AM05 predicts that tetragonal Co₅Pt₃Ni₂ (space group P4/mmm, #123) has a net moment of 1.11 μB per atom. PBE predicts that orthorhombic TiVO₄ (space group Pmc2₁, #26) has a net moment of 0.17 μB per atom. PBEsol gives orthorhombic Hf₂TiWO₈ (space group Pmmm, #47) (uniaxial [100] strain of +2.4%, laterally clamped) a net moment of 0.10 μB per atom. PBE predicts that CaZnFe4O8 (space group R3m) has a net moment of 0.57 μB per atom. LDA gives orthorhombic Cr₄OS₃Br₄ (space group Pmm2, #25) a net moment of 1.00 μB per atom. PBE gives hexagonal RuBC (space group P6̄m2, #187) (remark: not the ground state) a net moment of 0.31 μB per atom. PBEsol gives trigonal FeCo₄Ni₃ (space group P3m1, #156) (shear strain of +3.6% between the [112̄0] and [11̄00] directions) a net moment of 1.33 μB per atom. HSEsol predicts that tetragonal NaGdO₂ (space group I4₁/amd, #141) has a net moment of 1.75 μB per atom. PBE gives cubic BaFe₄Sb₁₂ (space group Im3̄, #204) a net moment of 0.11 μB per atom. PBEsol predicts that cubic CrIr₃ (space group Pm3̄m, #221) has a net moment of 0.30 μB per atom. WC predicts that monoclinic FeCo₂Pd (space group C2/m, #12) has a net moment of 1.64 μB per atom. LDA gives cubic MnFe (space group Pm3̄m, #221) (+1.5% strain applied along the [111] axis) a net moment of 1.48 μB per atom.